Fe₅Ga in Cmmm | r²SCAN | maximum local magnetic moment: 2.82 Bohr magnetons | saturation magnetisation μ_0M_s: 2.11 T | absolute value of the spin polarization at EF: 34 % | ferromagnetic stabilization energy relative to the lowest competing magnetic order: 82 meV per magnetic atom
Sb2AsSe2 in C2/m | r²SCAN+D4 | rigidity modulus: 18 GPa | Young's modulus: 46 GPa
K2WO4 in C2/m | r²SCAN | Fröhlich polaron coupling constant αe of conduction-band electrons: 4.46 | large-polaron binding energy Ep (electrons): 137.4 meV | large-polaron mass m_pol (electrons): 1.857 m₀ | Fröhlich coupling constant for holes: 10.63 | high-frequency dielectric constant ε∞ used in the polaron model: 2.53 | static relative permittivity εs entering the polaron model: 7.0
germanium(IV) sulfide in I4̄2d | HSE | calculated minimum vertical gap between the valence and conduction bands: 3.88 eV | bandgap calculated with spin–orbit coupling (SOC): 3.78 eV | calculated density: 3.07 g/cm3 | decomposition energy (negative if stable): 29 meV atom⁻¹ [measured: GeS2 (phase not stated): band gap 3.4 eV, density 2.9 g/cm³]
La3Bi2Ga3O12 in Ia-3d, neutral Ga vacancy, Ga-rich | r²SCAN | formation energy E_f: 5.5 eV
LiAgBeSiS₄ in I4̄, P substitutional on S | the study of a defect (r²SCAN, against HSE06's band edges, with one trapped carrier's self-interaction removed) | defect formation energy (DFE) with EF at the center of the band gap, under defect-favoring growth conditions: 1.46 eV
Mg₇HfSn₇GeF₄₈ in P1 | r²SCAN | volume: 14 Å^3/atom
BaCuGeO in P4/nmm | r²SCAN+rVV10 (remark: the magnetic order is undecided) | maximum local magnetic moment: 0.29 Bohr magnetons | saturation magnetisation μ_0M_s: 0.04 T | absolute value of the spin polarization at EF: 75 % | ferromagnetic stabilization energy relative to the lowest competing magnetic order: 1 meV per magnetic atom
InAlP2 in P-4m2 | r²SCAN+rVV10 | formation energy: -0.5 eV per atom
CsCa₂Cl₅(100) in Cmmm | r²SCAN+rVV10 | surface energy: 0.3 J/m^2
Pt₂Te in P6₃/mmc | r²SCAN | γ (most stable face and termination): 0.52 J/m^2 | work function Φ for the most stable facet and termination: 4.64 eV
Co₅Pd₁₀B in I4 | r²SCAN | calculated density: 10.48 g/cm3 | decomposition energy (negative if stable): 60 meV atom⁻¹ | E_coh per atom: 4.46 eV per atom | DOS at EF: 0.50 per eV per atom